Simulation summary

According to r2SCAN+rVV10, Ca and Ti co-doped wurtzite AlN (16.7% and 16.7% of cation sites, respectively) ((0001) film at 0% biaxial strain, one quasi-random Al32Ca8Ti8N48 cell) (remark: not checked against measurements) has an open-circuit longitudinal sound velocity along the c axis of 8.89 km/s.
According to GGA-PBEsol, wurtzite Al0.83Sc0.17N with Gd on 12.5% of the cation sites (stress-free, one quasi-random Al34Sc8Gd6N48 cell) has an open-circuit longitudinal sound velocity along the c axis of 7.80 km/s.
At the GGA-PBEsol level, Mg and Hf co-doped wurtzite Al$_{0.75}$Sc$_{0.25}$N (8.33% and 8.33% of cation sites, respectively) (stress-free, one quasi-random Al28Sc12Hf4Mg4N48 cell) shows an open-circuit longitudinal sound velocity along the c axis of 7.49 km/s.
According to GGA-PBEsol, Zn and V co-doped wurtzite AlN (16.7% and 8.33% of cation sites, respectively) (stress-free, one quasi-random Al36Zn8V4N48 cell) (remark: the gap is narrow, which makes responses unsure) has an open-circuit longitudinal sound velocity along the c axis of 9.36 km/s.
According to DFT-LDA, Mg and Ta co-doped wurtzite AlN (16.7% and 8.33% of cation sites, respectively) ((0001) film at +2% biaxial strain, one quasi-random Al36Mg8Ta4N48 cell) (remark: not checked against measurements) has an open-circuit longitudinal sound velocity along the c axis of 8.24 km/s.
According to GGA-PBEsol, wurtzite GaN with Y on 33.3% of the cation sites (stress-free, one quasi-random Ga32Y16N48 cell) (remark: not checked against measurements) has an open-circuit longitudinal sound velocity along the c axis of 6.34 km/s.
At the r2SCAN+rVV10 level, hexagonal wurtzite AlN containing indium on 8.33% of cation sites, arranged as whole columns along [0001] (stress-free, Al44In4N48 cell) shows an open-circuit longitudinal sound velocity along the c axis of 10.35 km/s.
According to r²SCAN, Mg and Si co-doped wurtzite GaN (4.17% and 4.17% of cation sites, respectively) (stress-free, one quasi-random Ga44Mg2Si2N48 cell) (remark: not checked against measurements) has an open-circuit longitudinal sound velocity along the c axis of 8.23 km/s.